{"compound": "monoclinic strontium monoaluminate", "method": "DFT (r2SCAN)", "electronic dielectric constant": 2.75, "ionic contribution to the dielectric constant": 6.08, "refractive index": 1.66, "birefringence": 0.010, "below-gap reflectance": 0.062, "electronic polarizability [Å³ per formula unit]": 8.44, "experiment": "refractive index 1.649 (at 589 nm, least principal value)"}
{"compound": "monoclinic La₄N₂Se₂S", "space_group": "C2/m", "method": "hybrid DFT (HSE06)", "electronic dielectric constant": 6.46, "refractive index": 2.54, "birefringence": 0.140, "below-gap reflectance": 0.190, "electronic polarizability [Å³ per formula unit]": 34.2}
{"compound": "cubic Tl₂B₁₂H₁₂ (thallium dodecahydro-closo-dodecaborate)", "space_group": "Fm3̄", "method": "DFT (r2SCAN)", "electronic dielectric constant": 3.16, "refractive index": 1.78, "birefringence": 0.000, "below-gap reflectance": 0.078, "electronic polarizability [Å³ per formula unit]": 30.7, "highest LO frequency of the IR-active modes [1/cm]": 2551}
{"compound": "La3OsO7", "space_group": "Cmcm", "method": "hybrid DFT (HSE06)", "electronic dielectric constant": 4.88, "refractive index": 2.21, "birefringence": 0.105, "below-gap reflectance": 0.142, "electronic polarizability [Å³ per formula unit]": 21.6}
{"compound": "tetragonal Lu₂Si₂O₇ (lutetium disilicate)", "space_group": "P4₃2₁2", "method": "DFT (r2SCAN)", "electronic dielectric constant": 3.29, "ionic contribution to the dielectric constant": 6.15, "refractive index": 1.81, "birefringence": 0.014, "below-gap reflectance": 0.084, "electronic polarizability [Å³ per formula unit]": 13.3, "experiment": "Lu2Si2O7 (C2/m): refractive index 1.74 (Ce-doped)"}
{"compound": "Bi2NbO5F", "space_group": "Pca21", "method": "DFT (r2SCAN)", "electronic dielectric constant": 5.53, "ionic contribution to the dielectric constant": 87.2, "refractive index": 2.35, "birefringence": 0.201, "below-gap reflectance": 0.163, "electronic polarizability [Å³ per formula unit]": 17.6}
{"compound": "Rb2NaMoF6", "space_group": "Fm-3m", "method": "hybrid DFT (HSE06)", "electronic dielectric constant": 2.15, "refractive index": 1.47, "birefringence": 0.000, "below-gap reflectance": 0.036, "electronic polarizability [Å³ per formula unit]": 10.6}
{"compound": "ThSiO4", "space_group": "P21/c", "method": "hybrid DFT (HSE06)", "electronic dielectric constant": 3.62, "refractive index": 1.90, "birefringence": 0.021, "below-gap reflectance": 0.097, "electronic polarizability [Å³ per formula unit]": 8.30, "experiment": "refractive index 1.9 (huttonite (monazite type), single crystal, at 589 nm, mean index, natural mineral)"}
{"compound": "monoclinic FeO (ferrous oxide)", "space_group": "C2/m", "method": "PBEsol+U", "electronic dielectric constant": 5.85, "ionic contribution to the dielectric constant": 13.6, "refractive index": 2.42, "birefringence": 0.063, "below-gap reflectance": 0.172, "electronic polarizability [Å³ per formula unit]": 3.00, "experiment": "FeO (Fm-3m): electronic permittivity 11.13 (298 K, IR reflectivity), refractive index 2.32 (at 589 nm, approximate value)"}
{"compound": "spinel Ho₂CdS₄", "method": "hybrid DFT (HSE06)", "electronic dielectric constant": 5.33, "refractive index": 2.31, "birefringence": 0.000, "below-gap reflectance": 0.156, "electronic polarizability [Å³ per formula unit]": 24.4}
{"compound": "orthorhombic yttrium magnesium indium sulfide YMgInS₄", "space_group": "Imma", "method": "DFT (r2SCAN)", "electronic dielectric constant": 5.70, "ionic contribution to the dielectric constant": 6.84, "refractive index": 2.39, "birefringence": 0.050, "below-gap reflectance": 0.168, "electronic polarizability [Å³ per formula unit]": 23.9}
{"compound": "MgAlCrS4", "space_group": "Imma", "method": "hybrid DFT (HSE06)", "electronic dielectric constant": 5.78, "refractive index": 2.40, "birefringence": 0.141, "below-gap reflectance": 0.170, "electronic polarizability [Å³ per formula unit]": 19.3}
{"compound": "trigonal magnesium zinc telluride MgZn₄Te₅", "space_group": "P3m1", "method": "hybrid DFT (HSE06)", "electronic dielectric constant": 6.73, "refractive index": 2.59, "birefringence": 0.002, "below-gap reflectance": 0.197, "electronic polarizability [Å³ per formula unit]": 45.6}
{"compound": "BaTa2O6", "space_group": "Pbam", "method": "hybrid DFT (HSE06)", "electronic dielectric constant": 4.24, "refractive index": 2.06, "birefringence": 0.158, "below-gap reflectance": 0.120, "electronic polarizability [Å³ per formula unit]": 15.4}
{"compound": "orthorhombic MgCd₂Se₂S", "space_group": "Cmc2₁", "method": "r2SCAN and r2SCAN+rVV10", "electronic dielectric constant": 5.25, "ionic contribution to the dielectric constant": 3.06, "refractive index": 2.29, "birefringence": 0.018, "below-gap reflectance": 0.154, "electronic polarizability [Å³ per formula unit]": 22.1}
{"compound": "tetragonal silver magnesium tin selenide Ag₂MgSnSe₄", "space_group": "I4̄2m", "method": "r2SCAN and r2SCAN+rVV10", "electronic dielectric constant": 7.60, "ionic contribution to the dielectric constant": 2.33, "refractive index": 2.76, "birefringence": 0.097, "below-gap reflectance": 0.219, "electronic polarizability [Å³ per formula unit]": 35.4}